CaBaNH (space group P63mc, hexagonal), uniaxial [0001] strain of +2.4%, laterally clamped
functional: DFT-r2SCAN
remark: doubtful: two programs disagree under PBEsol
electron effective mass: 2.81 mₑ

Bi2Li2O2SSe (space group P4mm, tetragonal)
functional: r²SCAN+D3(BJ)
electron effective mass: 0.28 mₑ

GaRb6BAs4 (space group C2, monoclinic), in the Cs6GaBAs4 lattice
functional: DFT-r2SCAN
electron effective mass: 0.36 mₑ

HfSe2 (space group Pca21)
functional: DFT-r2SCAN
electron effective mass: 1.05 mₑ

tellurium (space group R-3, rhombohedral), at p = 1.5 GPa
functional: EV93
electron effective mass: 0.14 mₑ
experimental value: Te (P3121) at ambient pressure: electron mass = 0.08 m_e (density-of-states)

Hg2Pb3S3Te2 (space group I-4m2, tetragonal), in the Cd3Hg2S3Te2 lattice
functional: DFT-PBEsol
remark: doubtful: the gap is so narrow that the bands may be inverted
electron effective mass: 0.37 mₑ

Be4Hg2Se3Te3 (space group P3m1, trigonal)
functional: rSCAN
remark: doubtful: the gap is so narrow that the bands may be inverted
electron effective mass: 0.13 mₑ

C7H4NiO2S7 (space group C2/c, monoclinic), at p = 4 GPa
functional: TASK
electron effective mass: 2.70 mₑ

Na4ZnMgSi2Se8 (space group Amm2, orthorhombic), at p = 3 GPa
functional: DFT-PBEsol
electron effective mass: 0.21 mₑ

BiSr2SbO6 (space group R-3, rhombohedral)
functional: DFT-PBEsol
electron effective mass: 0.48 mₑ

HfAg2Rb2S4 (space group C222, orthorhombic)
functional: DFT-HSE06
electron effective mass: 0.37 mₑ

C14H4Se12 (space group P-1, triclinic)
functional: HSEsol+SOC
electron effective mass: 2.24 mₑ

In2MgSe2Te2 (space group C2, monoclinic), -3.6% equibiaxial strain in (001)
functional: DFT-PBEsol
electron effective mass: 0.12 mₑ

Kr (space group Fm-3m), at 8 GPa
functional: MS1
electron effective mass: 0.36 mₑ
experimental value: Kr (solid, Fm-3m) at ambient pressure: electron mass = 0.5 m_e (from Wannier series of methyl iodide impurity, impurity absorption spectra)

corundum-type indium oxide, +1.5% [0001]/[1-100] shear strain
functional: DFT-PBEsol
remark: doubtful: the differences between the cells may be largely numerical noise or rounding
electron effective mass: 0.15 mₑ
experimental value: unstrained In2O3 (cubic, Ia-3): electron mass = 0.3 m_e

Cs3BiAs6Se12 (space group P-3)
functional: DFT-r2SCAN
electron effective mass: 0.39 mₑ

21H-SiC (space group P3m1), +2% biaxial strain in the (0001) plane
functional: r²SCAN+D3(BJ)
electron effective mass: 0.45 mₑ
experimental value: unstrained SiC (alpha, wurtzite, P63mc): electron mass = 0.6 m_e (300 K)

Rb2LaSbTe3S (space group Pm)
functional: rVV10
remark: doubtful
electron effective mass: 0.24 mₑ

CsCl-type CsBr (space group Pm-3m), -0.8% biaxial strain in the (110) plane
functional: vdW-DF2
electron effective mass: 0.32 mₑ

CuPt-ordered Ga2PAs, at p = 1 GPa
functional: PBEsol+SOC
electron effective mass: 0.10 mₑ

Li8TiSnO8 (space group Amm2)
functional: DFT (LDA)
electron effective mass: 0.75 mₑ

Li4OBr2 (space group I4/mmm, tetragonal), (110) in-plane biaxial strain of +2%, no out-of-plane cell relaxation
functional: DFT-PBEsol
electron effective mass: 0.41 mₑ

K4Au2PBi (space group Amm2, orthorhombic), [100] axis strained uniaxially by -2%
functional: LAK
electron effective mass: 0.37 mₑ

red lead (space group Pbam, orthorhombic), uniaxial [100] strain of +1%, laterally clamped
functional: HSEsol+SOC
electron effective mass: 0.45 mₑ

Rb2TeCl4Br2 (space group I4/mmm, tetragonal)
functional: DFT-r2SCAN
electron effective mass: 0.53 mₑ

RhLiSe2 (space group R-3m, rhombohedral)
functional: DFT-r2SCAN
remark: doubtful
electron effective mass: 0.64 mₑ

C6H16I2N2Pd (space group C2/c, monoclinic)
functional: rVV10
electron effective mass: 1.06 mₑ

Cd2Zn4S5Te (space group P3)
functional: DFT-r2SCAN
electron effective mass: 0.17 mₑ

CdPb4S2Se3 (space group R-3m, rhombohedral)
functional: optB88-vdW
electron effective mass: 0.14 mₑ

tetragonal strontium hafnate (space group I4/mcm, tetragonal), [110] axis strained uniaxially by +0.75%
functional: SCAN+rVV10
electron effective mass: 0.60 mₑ

PbMg3SrN4 (space group P1, triclinic), P1 atomic arrangement with 46% mixed pairs
functional: DFT-r2SCAN
electron effective mass: 0.18 mₑ

Ag3P11 (space group Cm, monoclinic), -3% equibiaxial strain in (001)
functional: DFT-PBEsol
electron effective mass: 0.42 mₑ